Computed values

Within transition-state theory on r²SCAN on r²SCAN+rVV10 geometries, one He atom in borosilicate glass with four B to 15 Si (modelled as Si30B8O72) (remark: not checked against measurements; the glass is a bond-switching model; uncertain by an order of magnitude or more; a real film may be far more permeable) is found to have a dilute-gas permeability at 25 °C (log10 of the value in mol/(m s Pa), median of 5 cells) of -17.5, a dilute-gas permeability at 200 °C (log10 of the value in mol/(m s Pa), median of 5 cells) of -15.8, a dilute-gas permeability at 400 °C (log10 of the value in mol/(m s Pa), median of 5 cells) of -14.9 and a dilute-gas permeability at 900 °C (log10 of the value in mol/(m s Pa), median of 5 cells) of -14.0.
gaseous AlMe2Cl (name: chlorodimethylaluminium (DMAC)) was studied in G0W0@ωB97X-D3(BJ)//ωB97X-D3(BJ), where its vertical ionization energy from occupied level 1 (counted from the HOMO, degenerate levels as one) equals 10.5 eV.
an isolated lead atom adsorbed on the graphene basal plane was studied in r²SCAN+rVV10 in VASP (remark: this method missed its lab check on barriers), where its hopping barrier along the easiest diffusion direction equals 0.012 eV.
the reaction Al(Me-amd)Cl* → Al(Me-amd)* + Cl* on Al/Cu-terminated θ-CuAl2(101) (Me-amd: N,N'-dimethylacetamidinate) was studied in harmonic transition-state theory on r²SCAN+rVV10//rev-vdW-DF2 (remark: the same calculation in rev-vdW-DF2 missed its lab check on barriers), where its log₁₀ of the forward rate constant k_f (s⁻¹) at 200 °C equals 9.6, its log₁₀ of the forward rate constant k_f (s⁻¹) at 300 °C equals 10.4, its log₁₀ of the forward rate constant k_f (s⁻¹) at 400 °C equals 10.9 and its log₁₀(k_−1/s⁻¹), reverse step, per site with θ = 1 for each reacting adsorbate, T = 300 °C equals 11.0.
Manganese diffusion by exchange with a vacancy in hexagonal vanadium nitride VN (space group P-6m2) (on V's site, paired with a vacancy of V) was studied in RPBE on r²SCAN geometries (remark: not checked against measurements), where its binding energy of the solute–vacancy pair (positive values mean binding) equals 0.08 eV.
Within HISS, a zirconium dopant on a hafnium site (Zr_Hf) in o-HfO2 (space group Pca2_1) (net spin 0 μB at charge 0 and 1 μB at charge -1) (remark: the host itself traps this carrier about as well; this method missed its lab check) is found to have a (0/-) acceptor level above the valence band of 6.37 eV and a (0/-) acceptor level below the conduction band of 0.60 eV.
The reaction HF(g) → F(surface) + 1/2 H2(g) on initially unpassivated rhodium (100) surface with fluorine adsorbed to an areal density of 3.5 atoms/nm² (1.15 nm² cell) was studied in rev-vdW-DF2//r²SCAN+rVV10 (remark: r2SCAN+rVV10 missed its lab check), where its average reaction energy from zero to this coverage equals -0.13 eV.
Within rev-vdW-DF2 with HSE06 band edges, a barium dopant on an antimony site (Ba_Sb) in monoclinic BiSbTe3 (space group P2/m) (an ordered alloy, with the pure elements as reservoirs) (remark: an unsure finite-size correction; not checked against measurements) is found to have a ΔH_f (E_F = E_VBM + E_g/2) of -2.70 eV and a most stable charge state with the Fermi level at midgap of -1 e.
the aqueous reaction Si(OH)3-OH + H3O⁺ (acid hydrolysis of the Si-O bond) (no further explicit waters, etchant at 1 mol/L, associative path) was studied in PBE0-D3(BJ)/SMD//B3LYP-D4 (remark: this method missed its lab check; with so few waters the separated reactants lie too high, so the etchant seems too reactive), where its ΔG of the reactant complex vs. separated reactants (25 °C) equals -7.8 kJ mol⁻¹, its Gibbs free energy of the first transition state (Si-O bond formation) relative to the separated reactants at 25 °C equals 44.6 kJ mol⁻¹, its Gibbs free energy of the intermediate (adduct) relative to the separated reactants at 25 °C equals 26.1 kJ mol⁻¹, its ΔG‡(TS2) with respect to the separated reactants for Si–O bond scission at 25 °C equals 44.0 kJ mol⁻¹ and its ΔG(separated reactants → product complex) at 25 °C equals -7.1 kJ mol⁻¹.
the protonolysis reaction WF6(g) + HBr(g) → WBrF5(g) + HF(g) was studied in PW6B95-D3(BJ)//ωB97X-D3(BJ) (remark: the same calculation in ωB97M-V missed its lab check on transition metals' reaction enthalpies), where its reaction enthalpy ΔH_r (298 K) equals 38.6 kJ mol⁻¹.
Within ωB97M-V/SMD//B3LYP-D4, the intermediate in the aqueous cleavage of the Ge-Ge bond of GeH2-Ge on an edge of a ten-atom cage cut from germanium and capped with H, as on a (100) face (a cluster model of germanium) by HF2⁻ (3 further explicit waters, etchant at 1 mol/L, direct path with no adduct; at this point: with the bond broken and a new group on the center) is found to have a Wiberg bond index (WBI) for the Ge-Ge bond to the departing group of 0.08, an IAO charge on the central Ge atom of 0.67 e, an IAO charge on the leaving Ge of -0.31 e and a Wiberg index of the Ge–F bond just formed of 0.48.
A Zn atom (bonded to 4 O; 2.44 Å from the defect) at interstitial H (charge -1; as a hydroxyl; nearest metals Zn at 2.3 Å, Zn at 2.4 Å, Zn at 2.7 Å, In at 2.7 Å and In at 3.0 Å) in amorphous In-Zn-O with In:Zn = 2:1 was studied in HSE06 on r²SCAN geometries (remark: such values missed their lab check; a learned potential made the glass; it may ionize in a larger cell; metals trap two of the electrons, and in HSE06 such forms are almost never as stable as charge +1), where its ⁶⁷Zn quadrupole coupling constant (C_Q) equals 35.8 MHz.
polar orthorhombic (Pca21) Hf0.5Zr0.5O2 with Si on 3.12% of the cation sites and Ce on 3.12% of the cation sites (stress-free, one quasi-random Hf15Zr15SiCeO64 cell) was studied in DFT-PBEsol (remark: not checked against measurements), where its one third of the trace of the optical dielectric tensor equals 5.39.
a •N≡Ga3 dangling bond with an added F, near the interface of Al2O3 on GaN(0001) (1.2 Å into the GaN from interface 2, the N face, (000-1), of GaN against Al2O3) was studied in hybrid DFT (HSE06) (remark: one site in one model; the site was built around H, so may be tight; a lower structure may be missing; the passivant doesn't stay bonded at the defect; the defect moves or rebonds away from this site; its depth differs with its charge; not checked against measurements), where its F binding energy, interstitial reference 5.1 Å into the GaN (positive = bound), E_F at the GaN midgap equals 2.73 eV and its F trapping energy relative to the F interstitial 5.1 Å into GaN (positive = bound), E_F = E_C of GaN equals 2.65 eV.
Within HSE06 on r²SCAN+rVV10 geometries, wurtzite AlN with In on 8.33% of the cation sites and Gd on 8.33% of the cation sites (stress-free, one quasi-random Al40In4Gd4N48 cell, uniform polarization reversal through the layered hexagonal structure) (remark: 4f levels left out) is found to have a calculated band gap (at the transition state) of 3.49 eV.
Within rev-vdW-DF2, Sn on one Si site 2.7 Å below the Si-terminated hexagonal MoSi2(10-11) surface is found to have a z(Sn) − z(top atoms of clean surface) of -2.65 angstrom, a Sn displacement from the ideal lattice site of 0.09 angstrom, a shortest Sn–Mo distance of 2.63 angstrom, a shortest Sn–Si distance of 2.70 angstrom, a Bader net atomic charge Q(Sn) of 0.14 e and a maximum displacement of the host atoms of 0.32 angstrom.
Within HSE06 ΔSCF on r²SCAN geometries, an In atom (with a share of the trapped electrons; neighbours O at 2.09, 2.10 and 2.18 Å; nearest metal In at 2.96 Å; 3.32 Å from the defect) at interstitial H (charge -1; as a hydroxyl; nearest metals Zn at 2.6 Å, Zn at 2.6 Å, In at 2.7 Å, In at 2.7 Å and Zn at 3.0 Å) in amorphous In-Zn-O with In:Zn = 1:1 (remark: not checked against measurements; a learned potential made the glass; it may ionize in a larger cell; metals trap two of the electrons, and in HSE06 such forms are almost never as stable as charge +1; includes a lasting rearrangement of the glass; without the cell's charged background, about 0.2 eV higher per unit of positive charge) is found to have an In 3d core-level binding energy shift relative to the In average in the defect-free film of -0.64 eV.
a 4-atom Co cluster on α-cristobalite SiO2(101) with 4.9 Cl per nm² (lowest form found, unreacted with the surface) was studied in r²SCAN+rVV10 (remark: this method missed its lab check; may include a change of the surface itself; a lower flat form between the capping groups may have been missed; a much lower form may have been missed; rests on an intact structure that is metastable against reacting with the surface; the flat form may be barely stable, or a saddle; the reference is hcp Co, though this method puts fcc lower), where its excess energy per atom relative to the bulk metal equals 2.82 eV.
Within HSE06//r²SCAN+rVV10, initially bare GaN(10-10), after adsorbing 8.1 H per nm² (0.99 nm² cell) is found to have an E_VBM − E_vac for the upper half of the slab of -6.61 eV and a lowest empty level of the top half of the slab, measured from vacuum of -2.33 eV.
Within r²SCAN on HSE06 geometries, an oxygen dopant on a nitrogen site next to an oxygen dopant on a nitrogen site (O_N–O_N) in h-BN (at the measured lattice, charge +1, spin 1/2, about Cs symmetry, nucleus: B with 1 N at 1.46 Å and 2 O at 1.56 Å, with the most spin) (remark: in a test radical the isotropic part was over 25% off the all-electron value) is found to have a ¹¹B isotropic HFCC of 561 MHz and an axial part b of the boron-11 hyperfine tensor (where A∥ = a + 2b) of 39.1 MHz.
Ga on In's site next to Mo on In's site in bixbyite In2O3 (space group Ia-3) (charge +2, spin 1/2, on the In site with 6 O at a mean 2.19 Å and the In site with 6 O at a mean 2.19 Å, about C1 symmetry, nucleus: Mo with 6 O at 1.82 to 2.21 Å, part of the defect and with the most spin) was studied in hybrid DFT (HSE06), where its integrated spin magnetization in the atom's Voronoi volume equals 0.820 electrons, its integrated s spin density inside the atomic PAW sphere equals 0.003 electrons, its d-orbital spin population in the atom's PAW sphere equals 0.758 electrons and its f-electron spin density integrated over the atomic PAW sphere equals 0.001 electrons.
Within hybrid DFT (HSE06), a fluorine dopant on an oxygen site next to a strontium dopant on a hafnium site (F_O–Sr_Hf) in ordered Hf0.5Zr0.5O2 (space group Pc) (polar orthorhombic phase, Hf and Zr in alternate (001) planes, charge 0, spin 1/2, on the O site with 2 Hf and 1 Zr at a mean 2.11 Å, about C1 symmetry, nucleus: Sr with 1 F at 2.25 Å and 7 O at 2.31 to 3.13 Å, part of the defect, 4.67 Å from the atom with the most spin) (remark: this charge is never the stable one; the defect's images may have set the spin's place) is found to have a ⁸⁷Sr quadrupolar coupling constant C_Q of -21.5 MHz, an asymmetry parameter η of 0.87, an integrated spin magnetization in the atom's Voronoi volume of 0.007 electrons, an integrated s spin density inside the atomic PAW sphere of 0.001 electrons, a p contribution to the site's PAW-sphere spin magnetisation of 0.005 electrons and a d-orbital spin population in the atom's PAW sphere of 0.002 electrons.
B on Si's site next to interstitial C in diamond cubic Si (space group Fd-3m) (net spin 0 μB at charge +1 and 1 μB at charge 0) was studied in HISS, where its ΔQ in the one-dimensional configuration coordinate diagram (+1/0) equals 5.81 amu^½ Å and its largest atom displacement on changing charge state, +1/0 equals 0.71 angstrom.
a zero-bias MIM junction of FE Hf0.5Zr0.5O2(001) (Pca2_1) with W(110) on both sides (8 cation planes thick, ordered alloy, bcc W strained to fit the film, abrupt single-domain model, polarization counted from cubic fluorite, with Ta in place of all the outermost cations and 1/2 O added for each outermost cation at its top interface, polarized away from the top interface) was studied in TASK on r²SCAN+rVV10 geometries (remark: not checked against measurements), where its shift in the top-electrode electron injection barrier, referenced to the stoichiometric interface equals 0.53 eV.